Simulation summary

[r2SCAN+rVV10] manganese vanadium oxide (Mn2V2O7) (space group #12), neutral native Mn interstitial (Mn(i)), 33-atom supercell: total spin moment per cell = 37 μB, max. atomic spin moment ms = 3.868 μB
[PBE] rock-salt CdS (space group #225), Ag-on-Cd substitution (Ag(Cd)), 1 out of 16 (remark: doubtful): total spin moment per cell = 0.009 μB, max. atomic spin moment ms = 0.001 μB
[LDA] rhombohedral ZnIn2S4 (space group R3m), Sn substituting for In (6-fold site), 25% Sn (remark: doubtful): total spin moment per cell = 0.225 μB, max. atomic spin moment ms = 0.080 μB
[PBE] yttrium scandium indium nitride (YSc2InN4) (space group #160), neutral vacancy on the Y sublattice (V(Y)), 32-atom supercell (remark: doubtful): total spin moment per cell = 0.467 μB, max. atomic spin moment ms = 0.177 μB
[PBE+D3] alpha-Si3N4, O-on-N substitution (O(N)) (site 2 of 4), 1 out of 16 (remark: doubtful): total spin moment per cell = 0.434 μB, max. atomic spin moment ms = 0.036 μB
[PBEsol] magnesium vanadium chromium oxide (MgVCrO4) (space group #74), Pb-on-vanadium substitution (Pb(V)), 1 out of 4 (remark: doubtful: the moment doesn't fit the electron count, so bands are partly filled on this k-mesh): total spin moment per cell = 5.945 μB, max. atomic spin moment ms = 2.616 μB
[PBE+D3] CaMg2Bi2 (space group P-3m1), In substituting for Mg, 1 in 12 (remark: doubtful): total spin moment per cell = 0.000 μB, max. atomic spin moment ms = 0.000 μB
[WC] Sn2SiGe3 (space group #156), neutral vacancy on the Si sublattice (V(Si)) (next to 4 Sn), 36-atom supercell (remark: doubtful): total spin moment per cell = 0.146 μB, max. atomic spin moment ms = 0.023 μB
[r2SCAN] zinc telluride (ZnTe) (space group #119), Cl-on-Te substitution (Cl(Te)), doped with 25% chlorine and biaxially strained by +1.2% in the (001) plane (remark: doubtful): total spin moment per cell = 0.232 μB, max. atomic spin moment ms = 0.019 μB
[PBE+U] WMoO6 (space group P4mm), V substituting for Mo, 1 in 4 (remark: doubtful): total spin moment per cell = 0.030 μB, max. atomic spin moment ms = 0.002 μB
[PBEsol] ordered Cd0.5Hg0.5Te (space group #156), neutral Cd-on-Te antisite (Cd(Te)) (next to 1 Cd and 3 Hg), 36-atom supercell (remark: doubtful): total spin moment per cell = 0.161 μB, max. atomic spin moment ms = 0.010 μB
[PBE] platinum telluride (PtTe2), P-on-Te substitution (P(Te)) in a sheet, with 4.17% phosphorus: total spin moment per cell = 1 μB, max. atomic spin moment ms = 0.137 μB
[r2SCAN] Pb3Hf3N8 (space group Imm2), C substituting for N (site 4 of 4), 1 in 16 (remark: doubtful): total spin moment per cell = 0.444 μB, max. atomic spin moment ms = 0.152 μB
[revTPSS] antifluorite Mg2Ge (space group Fm-3m), neutral Mg vacancy, 24-atom cell (remark: doubtful): total spin moment per cell = 0.296 μB, max. atomic spin moment ms = 0.025 μB
[PW91] manganese sulfide (MnS) (space group #166), neutral vacancy on the S sublattice (V(S)), 28-atom supercell: total spin moment per cell = 0.000 μB, max. atomic spin moment ms = 4.125 μB
[r2SCAN] ordered Al0.75Ga0.25P (space group #215), neutral native P interstitial (P(i)), 32-atom supercell: total spin moment per cell = 0.996 μB, max. atomic spin moment ms = 0.135 μB
[PBE] scheelite-type CaZnF4, neutral vacancy on the Zn sublattice (V(Zn)), 24-atom supercell: total spin moment per cell = 2 μB, max. atomic spin moment ms = 0.183 μB
[r2SCAN] copper indium gallium oxide (Cu2InGaO4) (space group #51), Hg-on-Ga substitution (Hg(Ga)), 1 out of 4: total spin moment per cell = 1 μB, max. atomic spin moment ms = 0.115 μB
[PW91] Ca2GeO4 (space group #14), N-on-O substitution (N(O)) (site 2 of 4), 1 out of 16: total spin moment per cell = 1 μB, max. atomic spin moment ms = 0.527 μB
[PBE] zinc-blende ScN, neutral interstitial Li atom (Li(i)), 32-atom supercell (remark: doubtful): total spin moment per cell = 1.001 μB
[RPBE] ScAlCO (space group P63mc), neutral H interstitial, 32-atom cell (remark: doubtful): total spin moment per cell = 0.246 μB, max. atomic spin moment ms = 0.044 μB
[r2SCAN] geikielite (MgTiO3) (space group R-3), Sb substituting for Mg, 1 in 8: total spin moment per cell = 1 μB, max. atomic spin moment ms = 0.124 μB
[PBEsol] ordered Hf0.25Ti0.75O2 (space group #8), N-on-O substitution (N(O)) (site 2 of 8), with 4.17% nitrogen: total spin moment per cell = 1 μB, max. atomic spin moment ms = 0.492 μB
[r2SCAN] TiGeSi2O8 (space group #71), neutral vacancy on the Si sublattice (V(Si)), 36-atom supercell: total spin moment per cell = 3.999 μB